Simulation summary

When Mo(CO)6 on O-precovered Mo(110) (9.1 O/nm²) (cell cross-section 1.75 nm^2) is calculated with rev-vdW-DF2, the shortest bond between an Mo atom of the adsorbate and an Mo atom of the surface is 2.83 Å, the minimum adsorbate–surface C–Mo distance is 2.18 Å, the minimum adsorbate–surface O–Mo distance is 2.15 Å, the d_max(Mo-C) within the adsorbate is 2.13 Å and the d_max(C-O) within the adsorbate is 1.34 Å.